Calculated properties

1. Rb3TeF (Pm-3m): r²SCAN a-axis length 5.523 Å
2. Mo4SSeTe6 (No. 1), Sc_Mo defect (site 2 of 4), site fraction 1/16: r2SCAN+rVV10 a-axis length 3.496 Å, lattice parameter b 6.058 Å, unit-cell parameter c 14.18 Å, mean dopant–neighbour distance over the 6 closest atoms 2.741 Å, relative change in volume per atom 1.262 %